Computed values

Task: estimate the HSE06 with spin-orbit coupling result for InGeSe (R3̄m, No. 166).
Answer: n-region electron density-of-states mass m_de 0.14 m₀ and theoretical smallest vertical gap relative to the band gap E_g 0.00 eV

Q: What does HSE06 with spin-orbit coupling give for chalcopyrite MgGeP₂?
A: The n-region electron density-of-states mass m_de is 0.45 m₀ and the theoretical smallest vertical gap relative to the band gap E_g is 0.00 eV.